Compound, Space group, Theory, Result
Pt₂Ni₅Fe, I4/mmm, r²SCAN, Fe-site μ_spin magnitude (incl. SOC) 3.20 μ_B; Ni-site μ_spin magnitude (incl. SOC) 0.84 μ_B; Pt-site μ_spin magnitude (incl. SOC) 0.22 μ_B; total spin magnetization with SOC 7.33 μB per formula unit
Ir₃Rh₃Np₂, Pmmm, r²SCAN, Np-site μ_spin magnitude (incl. SOC) 2.27 μ_B
NpCaTl₂S₄, P2/m, r2SCAN+rVV10, Np-site μ_spin magnitude (incl. SOC) 2.78 μ_B
VTaF₆, R-3m, r2SCAN+U, Ta-site μ_spin magnitude (incl. SOC) 0.35 μ_B; V-site μ_spin magnitude (incl. SOC) 2.25 μ_B; total spin magnetization with SOC 2.04 μB per formula unit